Computed values

crystal & space group & functional & result \\
\hline
lithium manganese fluoride (LiMnF$_{5}$) & Pmmn, no. 59 & r2SCAN+U shifted to the HSE06 gap & refractive index for 589 nm light polarised parallel to the a-axis 1.66; RI at 589 nm (along b) 1.66; refractive index along the c axis at 589 nm 1.56 \\
C8H20Br4N2Pb & P21/c & r2SCAN+rVV10 shifted to the HSE06 gap & refractive index at 589 nm nearly parallel to a* 1.84; RI at 589 nm (along b) 1.88; 589 nm refractive index for polarization 4° off the c-axis 1.89 \\
weberite-type La$_{3}$TaO$_{7}$ & - & r2SCAN shifted to the HSE06 gap & refractive index for 589 nm light polarised parallel to the a-axis 2.08; RI at 589 nm (along b) 2.08; refractive index along the c axis at 589 nm 2.05 \\
silver technetium chloride (AgTcCl$_{5}$) & P$\bar{1}$, no. 2 & r2SCAN+rVV10 shifted to the HSE06 gap & 589 nm refractive index for polarization 38° off the c-axis 2.27; 589 nm refractive index for polarization 52° off the c-axis 2.57; refractive index at 589 nm nearly parallel to a* 2.95 \\
ordered LiI$_{0.75}$Br$_{0.25}$ & Pmn2$_{1}$, no. 31 & r2SCAN+rVV10 shifted to the HSE06 gap & refractive index for 589 nm light polarised parallel to the a-axis 1.82; RI at 589 nm (along b) 1.82; refractive index along the c axis at 589 nm 1.83 \\
Sn$_{2}$Ge$_{2}$O$_{7}$ & P$\bar{1}$, no. 2 & r2SCAN shifted to the HSE06 gap & 589 nm refractive index for polarization 34° off the c-axis 2.01; principal refractive index at 589 nm (38° from b) 2.04; refractive index at 589 nm in a direction 41° from the a axis 2.07 \\
Ni$_{2}$InSbO$_{6}$ & R3, no. 146 & r2SCAN+U shifted to the HSE06 gap & refractive index for 589 nm light polarised normal to the c axis 2.10; refractive index along the c axis at 589 nm 2.07 \\
PbFCl-type neodymium oxide chloride & - & r2SCAN shifted to the HSE06 gap & refractive index for 589 nm light polarised normal to the c axis 2.03; refractive index along the c axis at 589 nm 1.99 \\
C$_{13}$H$_{16}$F$_{3}$NO & P$\bar{1}$, no. 2 & r2SCAN+rVV10 shifted to the HSE06 gap & refractive index at 589 nm in a direction 45° from the a axis 1.52; refractive index at 589 nm in another direction 45° from the a axis 1.69; 589 nm refractive index for polarization 34° off the c-axis 1.74 \\
K4TlBr5 & Immm & r2SCAN+rVV10 shifted to the HSE06 gap & refractive index for 589 nm light polarised parallel to the a-axis 1.77; RI at 589 nm (along b) 1.81; refractive index along the c axis at 589 nm 1.77 \\
lithium cobalt protactinium oxide (LiCoPaO$_{4}$) & Imma, no. 74 & r2SCAN+U shifted to the HSE06 gap & refractive index for 589 nm light polarised parallel to the a-axis 1.88; RI at 589 nm (along b) 2.04; refractive index along the c axis at 589 nm 2.04 \\
intermetallic Ba$_{3}$Mg$_{2}$Bi$_{4}$ & C2/m, no. 12 & r2SCAN+rVV10 shifted to the HSE06 gap & refractive index at 589 nm in a direction 17° from the a axis 3.29; RI at 589 nm (along b) 3.65; 589 nm refractive index for polarization 44° off the c-axis 3.94 \\
Cs2CuPdO4 & Amm2 & r2SCAN shifted to the HSE06 gap & refractive index for 589 nm light polarised parallel to the a-axis 0.01; RI at 589 nm (along b) 1.63; refractive index along the c axis at 589 nm 2.17 \\
barium promethium platinum oxide (BaPm$_{2}$PtO$_{5}$) & P4/mbm, no. 127 & r2SCAN shifted to the HSE06 gap & refractive index for 589 nm light polarised normal to the c axis 2.26; refractive index along the c axis at 589 nm 2.31 \\
LaGaPo$_{2}$ & R$\bar{3}$m, no. 166 & r2SCAN+rVV10 shifted to the HSE06 gap & refractive index for 589 nm light polarised normal to the c axis 4.73; refractive index along the c axis at 589 nm 4.50 \\
C$_{18}$H$_{20}$N$_{8}$O$_{2}$Pt & P$\bar{1}$, no. 2 & r2SCAN+rVV10 shifted to the HSE06 gap & refractive index at 589 nm in a direction 26° from the a axis 1.64; principal refractive index at 589 nm (4° from b) 1.84; 589 nm refractive index for polarization 29° off the c-axis 1.93 \\